Crystal; Space group; Method; Remark; ΔH_f [eV atom⁻¹]
Hg6S5Se; #156; r2SCAN; doubtful: it includes the strain energy of another functional's geometry; -0.2
Li4NaRb3S4; #215; LDA; -; -1.1
Cu6SeS5; #8; MACE-MPA-0 (machine-learned potential); -; -0.2
MgCdSSe; #160; PET-OMat-S+D3(BJ) (machine-learned potential); -; -1.0
GaInLu2O6; #164; WC; doubtful: it includes the strain energy of another functional's geometry; -2.4
Sr2GeCrO6; #164; r2SCAN+rVV10; doubtful: it includes the strain energy of another functional's geometry; -2.5
Pb2Cs2Cl3Br3; #25; optB88-vdW; doubtful: it includes the strain energy of another functional's geometry; -1.7
GaIn3Te2Se2; #156; r2SCAN+rVV10; -; -0.5